Calculations on GeSi9C2 in Cm with DFT (r2SCAN) yield a mean density of states in a window of roughly ±0.4 eV centred on E_F of 0.087 states/eV per atom.